First-principles data

formula, symmetry, case, theory, remark, mean atomic volume [A^3/atom]
xenon, Fm-3m, -, DFT (LDA), -, 49.3
Sn3SeTe2, C2/c, -0.8% biaxial strain in the (001) plane, SOGGA, -, 28.7
IrSr6O, P-31m, -0.8% uniaxial strain along [0001], DFT-PBEsol, -, 38.2
Mn2Pt3Ni2, Cm, -, DFT-PBEsol, -, 13.2
Ba5Sb2OSe, P4/mmm, -, SevenNet-0 (machine-learned potential), -, 38.6
V2TiZr3Ge4, Amm2, -, DFT (r2SCAN), -, 17.1
InFeMn, Pnma, -, SevenNet-l3i5 (machine-learned potential), doubtful: it relaxed to a cell whose proportions differ from the given one's by over 8%, 15.7
Sn6S5, C2/m, +0.8% uniaxial strain along [001], DFT (r2SCAN), -, 25.2
UKCsBr6, F-43m, +0.5% biaxial strain in the (111) plane, SevenNet-l3i5 (machine-learned potential), -, 40.6
Zr3Ir2RhIn3, P-62m, -, r2SCAN+SOC, -, 18.8
Sn4CoRuCa2, Amm2, +0.5% biaxial strain in the (001) plane, hybrid DFT (HSE06), -, 21.6
AlCr, Fd-3m, -, DFT-PBEsol, -, 12.7
FePbIn2Cl6, R-3, -2.4% uniaxial strain along [11-20], DFT-PBEsol, -, 26.9
Ni3Te4, C2/m, -, PET-MAD-S 1.6 (machine-learned potential), -, 20.5
Cr2Sc2Ba3As2O5, I4/mmm, -, DFT (r2SCAN), -, 18.0
HgCd3Se4, Pm-3m, -, SevenNet-0 (machine-learned potential), -, 24.1